Crystal	Functional	Remark	Result
Se0.46Te0.32Sb0.17Ge0.05 glass	r²SCAN+rVV10	a learned potential made the glass; its conductivities tend to be high	Cahill-Pohl minimum thermal conductivity at 300 K 0.24 W/(m K); Cahill-Pohl minimum thermal conductivity at high temperature 0.24 W/(m K); longitudinal speed of sound 2.14 km/s; transverse speed of sound 1.13 km/s
Se0.72As0.28 glass	r²SCAN+rVV10	a learned potential made the glass	density 4.329 g/cm³; Young's modulus 13.703 GPa; mean coordination 2.283; mean bond length 2.408 Å; formation energy 0.003 eV/atom
hafnium lanthanum silicon barium oxynitride glass (Hf0.58La0.28Si0.08Ba0.06O1.447N0.236)	r²SCAN+rVV10	a learned potential made the glass	density 7.73 g/cm³
Ta0.62Hf0.2Ba0.18Ox glass	r2SCAN	a learned potential made the glass	static dielectric constant 16.838
Si0.81P0.19Ox glass	r²SCAN+rVV10	a learned potential made the glass	electronic dielectric constant 2.18; static dielectric constant 4.04
Ti0.8Bi0.2Ox glass	r²SCAN+rVV10	a learned potential made the glass; this method failed its lab check; its conductivities tend to be low	Allen-Feldman thermal conductivity at 300 K 0.959 W/(m K); thermal diffusivity at 300 K 0.380 mm²/s
aluminum hafnium oxynitride glass (Al0.92Hf0.08O0.616N0.616)	r²SCAN+rVV10	a learned potential made the glass	harmonic heat capacity (100 K) 0.175 J/(g K); harmonic heat capacity (150 K) 0.311 J/(g K); harmonic heat capacity (200 K) 0.436 J/(g K); harmonic heat capacity (250 K) 0.540 J/(g K); harmonic heat capacity (300 K) 0.623 J/(g K); harmonic heat capacity (400 K) 0.738 J/(g K)
Se0.51As0.3Si0.14Ge0.05 glass	r²SCAN with HSE06's shift	a learned potential made the glass	refractive index at 1550 nm 2.643
Al0.53Zr0.47Ox glass	r²SCAN+rVV10	a learned potential made the glass	electronic dielectric constant 3.87; static dielectric constant 16.8
In0.62Mg0.16Zn0.14Sn0.08Ox glass	r²SCAN with HSE06's shift	a learned potential made the glass	refractive index at 633 nm 2.074
amorphous Ta59Ga29Hf12 oxide	r2SCAN	a learned potential made the glass	static dielectric constant 15.912
indium tin zinc oxide glass (Sn/(In+Sn+Zn) = 0.34, Zn/(In+Sn+Zn) = 0.32)	r²SCAN+rVV10	a learned potential made the glass	mean Born charge (In) 3.28 e; mean Born charge (O) -2.11 e; mean Born charge (Sn) 4.04 e; mean Born charge (Zn) 2.17 e
amorphous Ge36As27P7Te30	r²SCAN+rVV10	a learned potential made the glass; this method failed its lab check; its conductivities tend to be low	Allen-Feldman thermal conductivity (600 K) 0.165 W/(m K)
silicon boron aluminum oxynitride glass (Si0.6B0.3Al0.1O1.377N0.282)	r2SCAN	a learned potential made the glass	static dielectric constant 4.702
glassy Ti0.47Zr0.27Al0.26	r2SCAN	a learned potential made the glass; some cells are partly ordered; not converged	thermopower at 300 K 2.2 μV/K
amorphous Si62Sr25B13 oxynitride with 39% N	r2SCAN	a learned potential made the glass	static dielectric constant 8.771